- CaV3O8 (space group C2/m), (110) face, t_film = 4.7 Å: PBEsol ionisation energy 5.74 eV
- ordered Bi2Se0.5Te2.5 (space group C2/m), (010) face, t_film = 8.7 Å: HSE12 ionisation energy 5.37 eV
- germanium dioxide (space group Pnma), (100) face, t_film = 7.2 Å: HSE06 ionisation energy 7.62 eV
- In3Al2P3As2 (space group Imm2), (100) surface, 8.2 Å film: r2SCAN ionisation energy 5.34 eV
- InSbO3 (space group R-3), two-dimensional (2D) nanosheet, 1L: HSEsol ionisation energy 6.28 eV
- Ge8S3Se3Te2 (space group Cm), sheet, 1 layer: r2SCAN+SOC (remark: doubtful) ionisation energy 4.74 eV
- ZnAlAsS (space group R3m), (11-20) face, t_film = 3.9 Å: HISS ionisation energy 6.64 eV
- Cd3Zn2Se2Te3 (space group Imm2), (100) face, t_film = 4.3 Å: HSE06 ionisation energy 5.75 eV
- MgFeF4 (space group C2/c), (001) face, t_film = 5.3 Å: r2SCAN ionisation energy 4.38 eV
- InSbSe2 (space group R-3m), (10-10) face, t_film = 7.2 Å: HSE12s ionisation energy 4.85 eV
- Sr2ZnPAs (space group P2_1/m), (100) face, t_film = 14.1 Å: PBEsol+D3(BJ) ionisation energy 2.54 eV
- Mg2Cd2S3Te (space group R3m), (11-20) face, t_film = 4.2 Å: PBEsol ionisation energy 5.99 eV
- SrZrSe3 (space group Pnma), (010) surface, 5.9 Å film: r2SCAN ionisation energy 6.09 eV
- Cd4HgSTe4 (space group R3m), (11-20) face, t_film = 9.0 Å: HISS ionisation energy 6.02 eV
- CaZnAs (space group C2/m), (001) face, t_film = 12.7 Å: SG4 ionisation energy 3.02 eV
- TlO4Br (space group Pnma), (001) face, t_film = 7.6 Å: r2SCAN ionisation energy 7.90 eV
- ordered InSe0.75S0.25, two-dimensional (2D) nanosheet: PBEsol (remark: doubtful) ionisation energy 6.13 eV
- Mg2Zn3STe4 (space group R3m), (11-20) surface, 4.3 Å film: HSEsol ionisation energy 6.13 eV
- BiInTe3 (space group P21/m), sheet, 2 layers: r2SCAN+D3(BJ) ionisation energy 5.22 eV
- strontium trisulfide (space group Aea2), (010) face, t_film = 4.0 Å: HSE06 ionisation energy 5.24 eV
- Fr3FeF6 (space group Fm-3m), (110) face, t_film = 6.8 Å: r2SCAN ionisation energy 5.42 eV
- Cu2TeCl6, two-dimensional (2D) nanosheet: HSE06 ionisation energy 6.87 eV
- vanadium nitride (space group I4_1md), (110) face, t_film = 7.5 Å: r2SCAN+rVV10 ionisation energy 3.23 eV
- RbMnVCl6 (space group P312), (11-20) face, t_film = 9.5 Å: PBEsol (remark: doubtful: the cells may differ in a second way, such as a distortion that only some of them made, so their differences needn't come from the stated change) ionisation energy 5.41 eV